With HSE06, we obtain for a freestanding sheet of SnGeTe<sub>2</sub> (remark: doubtful) an ionisation energy of 4.0 eV.

Calculations on a freestanding sheet of GaS (gallium monosulfide) (in-plane uniaxial ε = +1.6%, ⊥ shortest lattice translation, other dimensions kept constant) with revPBE+D3(BJ) yield an ionisation energy of 6.2 eV.

Calculations on a sheet of ZrS2 with HSEsol yield an ionisation energy of 7.1 eV.

Calculations on a freestanding sheet of SnGeO<sub>2</sub> (uniaxially strained by +1.2% along a shortest lattice vector) with WC yield an ionisation energy of 5.4 eV.

Calculations on a freestanding sheet of MoTe<sub>2</sub> (molybdenum(IV) telluride) with PBE yield an ionisation energy of 4.9 eV.

Calculations on a freestanding sheet of CaHI (calcium hydride iodide) (at the lattice parameters of CaHBr) with r²SCAN+D3(BJ)-ATM+SOC yield an ionisation energy of 6.3 eV.

Calculations on a freestanding sheet of Mo<sub>3</sub>S<sub>4</sub>Se<sub>2</sub> with r²SCAN+rVV10 (remark: doubtful) yield an ionisation energy of 5.7 eV.

With PBE, we obtain for a freestanding sheet of Sb<sub>2</sub>SeTe<sub>2</sub> an ionisation energy of 4.7 eV.